First-principles data

At the r2SCAN+D3(BJ) level, the neutral O interstitial (O_i) in Mg2YPd3 (space group P4/mmm) (24-atom supercell) shows an electronic density of states near the Fermi level (within about 0.4 eV) of 0.357 states/eV per atom.